DFT results

## amorphous InGaZnO4 of low density (4.75 g/cm³), O atom (bonded to 1 In and 2 Zn; 3.04 Å from the defect) at interstitial H (charge -1; as a hydroxyl; nearest metals Zn at 2.4 Å, In at 2.6 Å, In at 2.6 Å, In at 2.9 Å and Zn at 3.2 Å)
DFT (r2SCAN) results
remark: such values missed their lab check; a learned potential made the glass; it may ionize in a larger cell; metals trap two of the electrons, and in HSE06 such forms are almost never as stable as charge +1
C_Q(¹⁷O): 4.52 MHz
quadrupolar asymmetry: 0.24

## H₂ adsorbed on the clean Ru(0001) surface, molecular adsorption, coverage 0.99 nm⁻²
vdW-DF2 results
remark: partly dissociated, with a bond stretched by over 18%; at best metastable, as a reacted form is lower in r2SCAN+rVV10
closest bonding distance of adsorbate H to surface Ru: 1.86 angstrom